PBEsol+DMFT gives Ge2Ni in #225 a largest lasting moment of a d shell in the paramagnet of 0.029 μB and a largest instantaneous moment of a d shell of 0.982 μB.
hybrid DFT (HSE06) gives the (101) surface plane of Co2Se2Tl in #139 (3.6 Å film) a density of states within about 0.2 eV of the Fermi level of 0.182 states/eV per atom.
r2SCAN+D3(BJ) predicts that ordered PtS1.5Te0.5 in #6 has a lattice constant a of 5.190 Å, a lattice constant b of 3.663 Å, a lattice constant c of 6.355 Å, a density of 8.439 g/cm³, a mean distance to the nearest neighbour of 2.432 Å and a mean distance from Te to its 3 nearest neighbours of 2.624 Å.
LAK predicts that a cadmium substitutional on silicon (CdSi) in hexagonal Si2W (1 in 18) (remark: doubtful: it includes the strain energy of another functional's geometry) has a substitution energy of 2.4 eV.
MACE-MPA-0 (machine-learned potential) gives the (100) surface plane of CuPt2Y in #139 (6.1 Å film) a surface energy of 1.3 J/m2.
DFT (r2SCAN) gives a neutral O interstitial in Na2LiCoH6 in P-3m1 (60-atom cell, from the pure elements) (remark: doubtful: the cell isn't fully relaxed) a formation energy of -2.7 eV.
r2SCAN+D3(BJ) predicts that a nanosheet of CdCl2 in #166 (3 layers) has an electron affinity of 4.0 eV.
DFT (r2SCAN) predicts that Ag4Cu4O5P in #5 (close pair) (remark: doubtful: the cells may be in different spin or electronic states, so their differences needn't come from the stated change) has a density of states within about 0.4 eV of the Fermi level of 0.141 states/eV per atom, a net spin moment of the cell of 3.994 μB and an interaction energy of the pair (negative for attraction) of -2.456 eV.
DFT-LDA predicts that the neutral nitrogen vacancy (VN) in Ag3C6CdKN6 in #149 (34-atom cell, from the pure elements) (remark: doubtful: it includes the strain energy of another functional's geometry) has a formation energy of 6.1 eV.
DFT (r2SCAN) gives a vanadium substitutional on niobium in NbNi5 in #216 (1 in 4) a density of states within about 0.4 eV of the Fermi level of 0.920 states/eV per atom.
BEEF-vdW gives the neutral tantalum vacancy (VTa) in a sheet of CSe3Ta3 (28-atom cell, from the pure elements) (remark: doubtful: it includes the strain energy of another functional's geometry) a formation energy of 3.7 eV.
DFT (r2SCAN) gives the neutral lanthanum vacancy (VLa) in AsCu4LaP2 in #129 (32-atom cell) a mean outward shift of the defect site's first shell of neighbours of -0.062 Å and a largest shift of a host atom of 0.216 Å.